{"compound": "Ra7Ba25O32", "space_group": "Pm-3m", "system": "(100) surface", "method": "r2SCAN", "surface energy [J/m2]": 0.39}